First-principles data

Crystal  Space group  Functional  Result
TiCu4  I4/m  DFT (r2SCAN)  cell volume per atom 12.3 Å^3/atom
CuHg$_{2}$GaTe$_{4}$  I$\bar{4}$  the study of doping limits (r2SCAN, against HSE06's band edges)  n-type dopability limit below the conduction-band minimum (CBM) -0.11 eV; lowest Fermi level attainable by p-type doping, referenced to the VBM -0.01 eV; doping limit (lesser of n-type and p-type) -0.11 eV